Computed values

HfFeGe (P-62m), (0001) slab, Hf3Ge termination above Fe3Ge2 and, on the other side, Fe3Ge2 termination above Hf3Ge by r²SCAN => average surface formation energy 2.18 J m⁻², average isotropic surface stress (positive = tensile) 1.4 N/m